| Crystal | Symmetry | System | Functional | Remark | Result |
|---|---|---|---|---|---|
| Zr2O3Te | P4/nmm | - | r2SCAN+rVV10 | - | computed band gap 1.0 eV |
| Hf2O3S | Pcca | (010) facet | r²SCAN | - | ionization potential 7.5 eV |
| ScSbO4 | Pnc2 | - | evGW0 from r2SCAN | - | least direct gap by evGW0 5.21 eV |
| TaNi5 | Cmmm | - | r²SCAN | - | mean energy of a set of vacancies 1.64 eV |
| Mn2Fe5OF2 | P2/m | - | r²SCAN | the magnetic order is undecided | net magnetic moment 1.4 μB per atom |
| YMnBi2 | P6_3/mmc | - | r²SCAN | - | shear modulus 31 GPa; Young's modulus 78 GPa |
| BaAgTeF | R-3m | hydrogen interstitial | a hydrogen-like model (on r2SCAN+rVV10's band mass) | a hydrogen-like estimate | defect's deepest level, from the nearer band edge 0.12 eV; defect's acceptor level, above the valence-band top 0.12 eV |
| Sr3ONF | Imm2 | (105) surface | r²SCAN | may be polar | surface energy 0.6 J/m² |